Calculations on Pb on Si's site at the extrinsic stacking fault on (111) in Si [Fd3̄m] (charge state 0) with r2SCAN (VASP) yield a relaxation volume far from the fault of 14.2 Å³.
Calculations on the vacancy-As pair (v_{Si}–As_{Si}) in 4H-SiC (in the lowest-lying minimum on its diffusion path) with DFT-r2SCAN (remark: a rival form or path lies close; not checked against measurements) yield a V_rel (q = -2, E_F = VBM) of 5.7 Å³ and a relaxation volume (charge state -2, electron reservoir at the CBM) of 5.0 Å³.
Calculations on a Cu-on-Al substitution in rhombohedral LaAlO₃ (lowest-energy structure taken separately for each charge) with DD-r2SCAN (remark: rough, as the host's stress is far from linear; not checked against measurements) yield a V_rel (q = -2, E_F = VBM) of 14.5 Å³, a relaxation volume (charge state -2, electron reservoir at the CBM) of 17.1 Å³, a dΔE_f/dε for (001) in-plane biaxial strain (positive in tension), q = -2, ε_F = 0 at the VBM of -318 meV/% and a strain derivative of the defect formation energy under uniaxial tension along [100], charge state -2, Fermi level at the VBM of -75 meV/%.
With DFT-r2SCAN, we obtain for a W-on-Ga substitution in monoclinic Ga₂O₃ (lowest-energy structure taken separately for each charge) (remark: not checked against measurements) a V_rel (q = +3, E_F = VBM) of 6.2 Å³, a relaxation volume (charge state +3, electron reservoir at the CBM) of 27.9 Å³, a dΔE_f/dε for (001) in-plane biaxial strain (positive in tension), q = +3, ε_F = 0 at the VBM of -64 meV/% and a strain derivative of the defect formation energy under uniaxial tension along [100], charge state +3, Fermi level at the VBM of 35 meV/%.
With DFT-PBEsol, we obtain for Cr on Mo's site in Mo [Im-3m] (remark: this method missed its lab check) an Ω_rel of -3.7 Å³, a slope of the defect formation energy versus biaxial strain in the (110) plane (tensile positive) of 71 meV/% and a ∂E_form/∂ε for [100] uniaxial loading with free lateral relaxation, tensile strain positive of 31 meV/%.
Calculations on a Cr-on-Ga substitution in wurtzite GaN (lowest-energy structure taken separately for each charge) with HSEsol (remark: not checked against measurements) yield a V_rel (q = +1, E_F = VBM) of -0.7 Å³, a relaxation volume (charge state +1, electron reservoir at the CBM) of 5.2 Å³, a dΔE_f/dε for (001) in-plane biaxial strain (positive in tension), q = +1, ε_F = 0 at the VBM of -24 meV/% and a strain derivative of the defect formation energy under uniaxial tension along [100], charge state +1, Fermi level at the VBM of -8 meV/%.
With DFT-HSE06, we obtain for the F-As pair (F_{O}–As_{Si}) in quartz (SiO₂) [P3₂21] (lowest-energy structure taken separately for each charge) (remark: the pair may not be bound; not checked against measurements) a V_rel (q = +2, E_F = VBM) of -21.2 Å³, a relaxation volume (charge state +2, electron reservoir at the CBM) of 12.5 Å³, a dΔE_f/dε for (001) in-plane biaxial strain (positive in tension), q = +2, ε_F = 0 at the VBM of 85 meV/%, a dE_f/dε for uniaxial stress ∥ [100] (ε > 0 in tension, q = +2, E_F = E_VBM, min. over orientations) of -7 meV/% and a maximum strain derivative of the defect formation energy over orientations, uniaxial tension along [100], charge state +2, Fermi level at the VBM of 89 meV/%.
Calculations on a Si-on-In substitution in cubic In₂O₃ (lowest-energy structure taken separately for each charge) with DFT-r2SCAN (remark: not checked against measurements) yield a V_rel (q = +1, E_F = VBM) of -15.7 Å³, a relaxation volume (charge state +1, electron reservoir at the CBM) of -10.3 Å³, a dΔE_f/dε for (001) in-plane biaxial strain (positive in tension), q = +1, ε_F = 0 at the VBM of 166 meV/%, a dE_f/dε for uniaxial stress ∥ [110] (ε > 0 in tension, q = +1, E_F = E_VBM, min. over orientations) of 37 meV/% and a maximum strain derivative of the defect formation energy over orientations, uniaxial tension along [110], charge state +1, Fermi level at the VBM of 76 meV/%.
Calculations on the F-Al pair (F_{O}–Al_{Hf}) in HfO₂ [Pca2₁] (lowest-energy structure taken separately for each charge) with DFT-HSE06 (remark: not checked against measurements) yield a V_rel (q = -2, E_F = VBM) of -2.5 Å³, a relaxation volume (charge state -2, electron reservoir at the CBM) of -5.3 Å³, a dΔE_f/dε for (001) in-plane biaxial strain (positive in tension), q = -2, ε_F = 0 at the VBM of -15 meV/% and a strain derivative of the defect formation energy under uniaxial tension along [100], charge state -2, Fermi level at the VBM of 29 meV/%.
Calculations on Al on the Re site in Re₂Al [I4/mmm] with DFT-r2SCAN yield a ΔV_rel, 216-site supercell of 1.2 Å³, a shortest defect–Re distance of 2.61 angstrom and a Bader charge on the Al point-defect atom of 1.73 e.
Calculations on the H-F pair (Hᵢ–Fᵢ) in monoclinic ZrO₂ (lowest-energy structure taken separately for each charge) with DFT-r2SCAN (remark: the pair may not be bound; not checked against measurements) yield a V_rel (q = -2, E_F = VBM) of 7.4 Å³, a relaxation volume (charge state -2, electron reservoir at the CBM) of 7.1 Å³, a dΔE_f/dε for (001) in-plane biaxial strain (positive in tension), q = -2, ε_F = 0 at the VBM of -72 meV/% and a strain derivative of the defect formation energy under uniaxial tension along [100], charge state -2, Fermi level at the VBM of -86 meV/%.
Calculations on a Ru-on-Si substitution in zinc-blende SiGe [F4̄3m] (alloy with ordered site occupancies, energetically preferred defect structure taken separately for each charge) with DFT-r2SCAN (remark: the same atoms are lower as another defect; not checked against measurements) yield a relaxation volume in charge state 0 of -0.7 Å³, a strain derivative of the formation energy in charge state 0 under tensile biaxial strain in the (001) plane of 5 meV/% and a slope of defect formation energy vs. axial tensile strain, uniaxial stress in the [110] direction, q = 0 of 2 meV/%.